Calculated properties

crystal & space group & system & method & remark & result \\
\hline
Ti4MoC4(100) surface & I4/m & 13.5 Å thick & DFT (r2SCAN) & - & mean distance to the nearest neighbour 2.041 Å; distance between the film's outermost nuclei 12.90 Å; shortest distance between two atoms 1.940 Å \\
Sr4FeSbO8 & Cmmm & As replacing O (As(O)) (next to 1 Fe), sublattice concentration 1/16 & B3PW91 & not the ground state & calculated widest gap near the Fermi level 1.727 eV; calculated gap between filled and empty levels 1.727 eV; net spin moment of the cell 9 μB; largest spin moment on one atom 4.126 μB \\
CrMo3C2 & Fmm2 & - & DFT (PBEsol) & - & density of states within about 0.4 eV of the Fermi level 0.721 states/eV per atom; energy of mixing from Cr2C and Mo2C in the I4/mcm structure 49.94 meV/atom \\
MgCdS2(100) surface & Pna2_1 & 7.1 Å thick & HSEsol & - & calculated band gap 3.36 eV \\
Ir3Co & Pmmm & - & DFT (PBEsol) & - & density of states within about 0.4 eV of the Fermi level 1.120 states/eV per atom; spin polarisation near the Fermi level -6.53 %; largest spin moment on one atom 1.197 μB \\
CsCl-type VRu & - & In replacing vanadium (In(V)), dopant: In, 25% & hybrid DFT (HSE06) & - & density of states within about 0.4 eV of the Fermi level 0.354 states/eV per atom; spin polarisation near the Fermi level 66.58 %; net spin moment of the cell 2.09 μB; largest spin moment on one atom 1.344 μB \\
Ta2Nb9 & C2/m & - & DFT (r2SCAN) & - & shortest distance between two atoms 2.831 Å \\
Y8Si3Ge5O28 & P1 & - & SevenNet-0+D3(BJ) (machine-learned potential) & - & energy of formation -2.94 eV/atom \\
MgZr & P4/nmm & (100) surface, 9.2 Å film & DFT (r2SCAN) & - & density of states within about 0.2 eV of the Fermi level 1.010 states/eV per atom \\
BaTi2AlO6 & Cm & neutral vacant Ti site (Va(Ti)) (6-fold site), 30-atom host supercell & r2SCAN+rVV10 & doubtful: the cell, or its vacuum, may be too small for this result & largest spin moment on one atom 0.465 μB \\
Cd2HgC3N6 & C2/m & - & hybrid DFT (HSE06) & - & calculated band gap 2.48 eV \\
Zr3TaC2N2 & R-3m & - & DFT (r2SCAN) & - & density of states within about 0.4 eV of the Fermi level 0.291 states/eV per atom \\
CaCu2Al & R-3m & neutral H interstitial, 32-atom cell & hybrid DFT (HSE06) & - & density of states within about 0.4 eV of the Fermi level 0.343 states/eV per atom \\
Ir5Rh4 & I4/mmm & (001) surface, 3.8 Å film & vdW-DF & doubtful: it includes the strain energy of another functional's geometry & surface energy 2.59 J/m2 \\
Ag5F6(010) surface & C2/m & 9.7 Å thick & DFT (PBEsol) & - & density of states within about 0.2 eV of the Fermi level 0.549 states/eV per atom \\
Ni2CuIn2(11-20) surface & P3m1 & 6.3 Å thick & hybrid DFT (HSE06) & doubtful: it includes the strain energy of another functional's geometry & surface energy 1.12 J/m2 \\
Ta3GaC2 & P6_3/mmc & - & r2SCAN+SOC & - & density of states within about 0.4 eV of the Fermi level 0.204 states/eV per atom \\
Fe6CoGe & R-3m & Al replacing Fe (Al(Fe)) (next to 3 Co, 10 Fe and 1 Ge), sublattice concentration 1/24 & DFT (PBEsol) & - & substitution energy -0.69 eV \\
lutetium oxide(0001) surface & R-3c & 9.8 Å thick & hybrid DFT (HSE06) & - & mean distance to the nearest neighbour 2.122 Å; distance between the film's outermost nuclei 8.549 Å; shortest distance between two atoms 2.018 Å \\
Ti2Co3Al2 & R3m & - & EAM (force field) & doubtful: it relaxed to a cell whose proportions differ from the given one's by over 8% & volume 14.5 Å³/atom \\
MgSbSe2Br & C2/m & - & WC & - & calculated smallest direct gap 1.595 eV \\
Sc4Ag2InAl & R-3m & - & DFT (LDA) & - & density of states within about 0.2 eV of the Fermi level 0.892 states/eV per atom \\
Rb2CuTaS4 & Fddd & (100) surface, 4.1 Å film & DFT (r2SCAN) & - & mean distance to the nearest neighbour 2.503 Å; distance between the film's outermost nuclei 3.839 Å; shortest distance between two atoms 2.112 Å \\
cubic perovskite BaMoO3 & - & - & TM & - & density of states within about 0.4 eV of the Fermi level 0.393 states/eV per atom \\